DFT results

r2SCAN meta-GGA gives Pd7RhS8 (Pm) a shear modulus of 35 GPa and an elastic modulus of 96 GPa.